[PBEsol ΔSCF on HSE06 geometries] monoclinic HfO2(001) film on an amorphous SiO2 substrate, Hf atom (bonded to 6 O at 2.06 to 2.33 Å and 1 Si at 2.86 Å; 2.0 Å from the defect's centre; 0.9 Å into the monoclinic HfO2 from the interface) at an O vacancy (charge -1; spin moment 1 μB; 0.6 Å into the amorphous SiO2 from the interface) in a stack (remark: atoms' shifts narrowly missed their lab check; one small model of the interface; the frozen core made Hf's shifts 21% too large in test molecules): Hf 4f binding-energy shift excluding final-state screening, referenced to the average inside monoclinic HfO2 without the defect = -0.55 eV, final-state component of the Hf 4f CLS vs. the mean line in the interior of pristine m-HfO2 = -0.45 eV